Computed values

CaMg2As2 (0001)/InP (111)B junction, fit 2 by r2SCAN+rVV10 → work of interfacial separation 1.47 J/m2, closest atomic contact across the interface 2.49 angstrom, interfacial dipole -1.20 eV
I4/mcm CoSn2(110) on Fm-3m Cu(100), fit 4 by r2SCAN+rVV10 → work of interfacial separation 2.17 J/m2, closest atomic contact across the interface 2.42 angstrom, work function of CoSn2 minus that of Cu -0.0944 eV
ZrNI on MgAl2Se4 by HSE06 with r2SCAN's spin-orbit shift → calculated bandgap of MgAl2Se4 2.10 eV, calculated bandgap of ZrNI 1.17 eV
CoSi2 (111)/monolayer arsenene junction by r2SCAN+rVV10 with HSE06 band edges (remark: this method failed a lab check: a barrier's change between two contacts, against spectra) → φBn 0.823 eV, φBp 1.28 eV
Pnma GdScO3(001) on Pm-3m KMgF3(110), fit 2 by r2SCAN+rVV10 → work of interfacial separation 2.18 J/m2, closest atomic contact across the interface 2.01 angstrom, interfacial dipole 0.153 eV
Pnnm FeAs2(101) on Pnma SrZrO3(010) by r2SCAN+rVV10 → work of interfacial separation 1.10 J/m2, closest atomic contact across the interface 1.94 angstrom, interfacial dipole 1.49 eV
GaSe on HfS2 by r2SCAN+rVV10 with HSE06 band edges → conduction band offset ΔEc (positive if lower in HfS2) 1.51 eV
Mn2Au (001)/P2O5 (100) junction by r2SCAN+rVV10 → closest atomic contact across the interface 2.61 angstrom, interfacial dipole 0.212 eV
TaB2 (10-11)/LaMg2 (110) junction by r2SCAN+rVV10 → work of interfacial separation 2.63 J/m2, closest atomic contact across the interface 2.43 angstrom, work function of TaB2 minus that of LaMg2 1.36 eV
calcite calcium carbonate (No. 167) by r2SCAN+rVV10 → Wad on Ag(111) (r²SCAN+rVV10) 0.52 J/m2, interfacial energy γ with the silver (111) surface calculated using r2SCAN+rVV10 1.29 J/m2, ratio of work of adhesion to work of cohesion for the interface with Ag(111) (DFT, r2SCAN+rVV10) 0.22
Sm2O2Te (101)/MoSe2 (0001) interface by r2SCAN+rVV10 with HSE06 band edges (remark: 4f levels left out) → valence band offset ΔEv (positive if lower in MoSe2) 0.446 eV, conduction band offset ΔEc (positive if lower in MoSe2) 1.07 eV
Nb5N6 (0001)/Pt3Te4 (0001) junction by r2SCAN+rVV10 → work of interfacial separation 1.73 J/m2, closest atomic contact across the interface 2.73 angstrom, work function of Nb5N6 minus that of Pt3Te4 -1.29 eV
ScRh3 (100)/ThGe (100) junction by r2SCAN+rVV10 → work of interfacial separation 3.86 J/m2, closest atomic contact across the interface 2.41 angstrom, work function of ScRh3 minus that of ThGe 1.15 eV
InGa3N4 (010) [wurtzite (11-20)]/hexagonal GaN (11-20) junction by r2SCAN+rVV10 → work of interfacial separation 4.22 J/m2, closest atomic contact across the interface 1.91 angstrom, interfacial dipole -0.275 eV
MoSeS on ZrS2 by r2SCAN+rVV10 with HSE06 band edges (remark: this method failed a lab check: barrier for holes) → valence band offset ΔEv (positive if lower in MoSeS) -0.678 eV
Ag3PSe4 (110)/TiS3 (101) junction by r2SCAN+rVV10 → work of interfacial separation 0.375 J/m2, closest atomic contact across the interface 2.56 angstrom, interfacial dipole -0.113 eV